Computed values

formula & space group & system & functional & remark & result & measured \\
\hline
monoclinic Ga2Al7P3As6 & Cm & - & DFT-PBE & - & enthalpy of mixing ΔH_mix from the P3m1 end members Ga3PAs2 and Al3PAs2 4.098 meV/atom & - \\
trigonal Ga6P2AsSb3 & P3m1 & neutral Ga-site vacancy (V(Ga)) (site 6 of 6), 36 atoms per supercell, pure elements as reference & DFT-PBEsol & - & formation energy 2.1 eV & - \\
(110)-oriented rutile SnO2 surface & P42/mnm & 13.5 Å thin film & RPBE & - & conduction band minimum below the vacuum level 6.4 eV & SnO2 (P42/mnm): electron affinity = 4.5 eV \\
Co2Al3 & C2/m & - & DFT-PBE & doubtful: it includes the strain energy of another functional's geometry & formation enthalpy -0.4 eV per atom & - \\
chalcopyrite GaAgTe2 & - & - & DFT (LDA) & - & Hill-averaged shear modulus G_H 18.86 GPa; aggregate Young's modulus Y (VRH) 51.03 GPa; C11 75.42 GPa; C12 51.13 GPa; C13 49.73 GPa; C33 69.64 GPa & - \\
rhombohedral GaInSeTe & R3m & - & PBE+D3 & - & Hill-averaged shear modulus G_H 14.92 GPa; aggregate Young's modulus Y (VRH) 37.41 GPa; C11 61.81 GPa; C12 17.91 GPa & - \\
tetragonal Ni2PtCoFe4 & P4/mmm & - & DFT-PBEsol & - & lattice parameter a 3.597 angstrom; c-axis lattice parameter 7.078 angstrom & - \\
(110)-oriented monoclinic Zn2SrN2 surface & P2/m & 5.1 Å thin film & DFT-PBEsol & - & specific surface energy 0.2 J/m^2 & - \\
hexagonal WNbS4 & P-6m2 & neutral W self-interstitial (W(i)), calculated in a cell of 24 atoms & DFT (LDA) & doubtful & density of states within about 0.4 eV of the Fermi energy 0.360 states/eV per atom & - \\
Pd2GeSi & P4/mmm & - & DFT-PBE & - & formation enthalpy -0.3 eV per atom & - \\
(11-20)-oriented wurtzite HgTe surface & - & 11.5 Å thin film & DFT-HSE06 & - & conduction band minimum below the vacuum level 4.2 eV & HgTe (F-43m): electron affinity = 5.5 eV \\
CsRbTl2Bi4O8 & C2 & - & MACE-MPA-0 (machine-learned potential) & - & B_0 14 GPa & - \\
orthorhombic MoWN2 & Pnnm & - & PBE+rVV10L & - & density of states within about 0.2 eV of the Fermi energy 0.416 states/eV per atom & - \\
trigonal Pt2Se3Te & P3m1 & sheet, number of layers: 1 & DFT (LDA) & doubtful: it includes the strain energy of another functional's geometry & formation enthalpy -0.3 eV per atom & - \\
(110)-oriented Heusler AlRu2Nb surface & - & 4.3 Å thin film & DFT (LDA) & - & avg. NN distance r_NN 2.505 angstrom; slab thickness d between the centres of the outermost atoms 2.292 angstrom; minimum interatomic distance 2.469 angstrom & - \\
TaNb2N3 & R32 & (10-10) surface, 7.4 Å film & DFT-PBE & - & specific surface energy 2.9 J/m^2 & - \\
monoclinic SnNbS2Se2 & Cm & - & PBE+D3(BJ) & - & lattice parameter a 13.18 angstrom; cell length b 3.585 angstrom; c-axis lattice parameter 6.585 angstrom; mass per unit volume 5.339 g cm⁻³; avg. NN distance r_NN 2.532 angstrom; conventional-cell β 119.9 degrees & - \\
Bi2Te3 & R-3m & sheet, 3 layers & PBE+D3(BJ) & - & calculated smallest valence-to-conduction band gap at the same k-point 0.469 eV & bulk Bi2Te3 (R-3m): smallest direct gap = 0.18 eV \\
rhombohedral SrSbSe3 & R-3 & - & PBE+D3(BJ) & - & lattice parameter a 7.181 angstrom; c-axis lattice parameter 21.13 angstrom; mass per unit volume 4.711 g cm⁻³; avg. NN distance r_NN 2.632 angstrom; average layer-to-layer distance 7.045 angstrom & - \\
Ba2TiMnSb4 & I-4m2 & (100) surface, 4.4 Å film & DFT-PBE & doubtful & net magnetic moment μ 0.6 Bohr magnetons per atom & - \\
(100)-oriented tetragonal In2CuPS2 surface & I-4m2 & 4.0 Å thin film & PET-MAD-S 1.6 (machine-learned potential) & - & specific surface energy 0.5 J/m^2 & - \\
BaSrC4N4S4 & C2 & - & PET-OMat-S (machine-learned potential) & - & B_0 20 GPa & - \\
monoclinic Mg3AsBi & Pm & - & DFT-PBE & - & mean atomic volume 28 Å^3/atom & - \\
orthorhombic ReMoS3Se & Pmn21 & sheet, 2-layer-thick film & r2SCAN+rVV10 & - & density of states within about 0.2 eV of the Fermi energy 0.439 states/eV per atom & - \\